DFT results

RPBE + dilute-defect thermodynamics run on WSi2 (I4/mmm), 0.2 at.% excess W (remark: the same calculation in r2SCAN missed its lab check on diffusion in compounds; a lower path may exist; may not be converged with the cell's size) finished: Arrhenius activation energy of D⊥c for the Si antisite-vacancy pair at 300 °C, including defect formation and migration = 15.35 eV, Q_eff for basal-plane diffusion via divacancies at 300 °C, E_f + Em = 8.18 eV, Ea,eff(W_i, basal, 300 °C), formation + migration = 8.14 eV